Q: What does the study of a defect (r2SCAN, along one configuration coordinate) give for Ni incorporated on the Cu sublattice (Ni_Cu) in As4Cu6Mg3S12 (space group R3)?
A: The acceptor-related photoluminescence bandwidth (room temperature) is 0.18 eV.

Task: estimate the r2SCAN result for C incorporated on the N sublattice (C_N) in Al2LiN4V (space group I-42m).
Answer: acceptor-related photoluminescence bandwidth (room temperature) 0.51 eV

Task: estimate the the study of a defect (r2SCAN, along one configuration coordinate) result for P incorporated on the S sublattice (P_S) in AgAlMg2S4 (space group I-4).
Answer: acceptor-related photoluminescence bandwidth (room temperature) 0.36 eV and Huang-Rhys factor of the defect 9.3

Task: estimate the the study of a defect (r2SCAN, along one configuration coordinate) result for P on S's site in MgZn3AlAsS4 (space group P1).
Answer: acceptor-related photoluminescence bandwidth (room temperature) 0.36 eV and Huang-Rhys factor of the defect 11.9

Q: What does the study of a defect (r2SCAN+rVV10, along one configuration coordinate) give for C incorporated on the N sublattice (C_N) in Cs2IN3 (space group P4/mbm)?
A: The acceptor-related photoluminescence bandwidth (room temperature) is 0.47 eV and the Huang-Rhys factor of the defect is 19.5.

Task: estimate the the study of a defect (r2SCAN, along one configuration coordinate) result for P incorporated on the S sublattice (P_S) in K3S4Sc2Se2Y (space group C2/m).
Answer: acceptor-related photoluminescence bandwidth (room temperature) 0.43 eV and Huang-Rhys factor of the defect 20.4

Q: What does the study of a defect (r2SCAN+rVV10, along one configuration coordinate) give for Na incorporated on the Cd sublattice (Na_Cd) in Cd3I8Mg (space group P63mc)?
A: The acceptor-related photoluminescence bandwidth (room temperature) is 0.52 eV and the Huang-Rhys factor of the defect is 63.9.

Q: What does the study of a defect (r2SCAN+rVV10, along one configuration coordinate) give for P incorporated on the S sublattice (P_S) in BHgLiS5Zn2 (space group P1)?
A: The acceptor-related photoluminescence bandwidth (room temperature) is 0.39 eV and the Huang-Rhys factor of the defect is 11.8.

Task: estimate the the study of a defect (r2SCAN+rVV10, along one configuration coordinate) result for Pd incorporated on the Ag sublattice (Pd_Ag) in AgCdLiO4Si (space group I-4).
Answer: acceptor-related photoluminescence bandwidth (room temperature) 0.64 eV and Huang-Rhys factor of the defect 18.4

Q: What does the study of a defect (r2SCAN, along one configuration coordinate) give for Ni on Cu's site in NaCuZnSiS4 (space group I-4)?
A: The acceptor-related photoluminescence bandwidth (room temperature) is 0.30 eV and the Huang-Rhys factor of the defect is 6.8.

Task: estimate the the study of a defect (r2SCAN+rVV10, along one configuration coordinate) result for P incorporated on the S sublattice (P_S) in H2S3Si2 (space group Pnma).
Answer: acceptor-related photoluminescence bandwidth (room temperature) 0.40 eV and Huang-Rhys factor of the defect 5.3

Task: estimate the the study of a defect (r2SCAN, along one configuration coordinate) result for Mn incorporated on the Fe sublattice (Mn_Fe) in FeH14Si15 (space group P1).
Answer: acceptor-related photoluminescence bandwidth (room temperature) 0.41 eV and Huang-Rhys factor of the defect 7.4

Task: estimate the the study of a defect (r2SCAN, along one configuration coordinate) result for P on S's site in Li2AgGaSiS5 (space group P21).
Answer: acceptor-related photoluminescence bandwidth (room temperature) 0.35 eV and Huang-Rhys factor of the defect 11.2